First-principles data

At the r2SCAN+D3 level, cubic Al in Fm-3m shows a cell length a of 3.967 Å. In experiments on it, a = 4.05 Å (pure aluminum).
At the DFT (r2SCAN) level, orthorhombic Al2NiY in Cmcm shows a cell length a of 4.028 Å, a b of 10.309 Å and a lattice parameter c of 6.837 Å.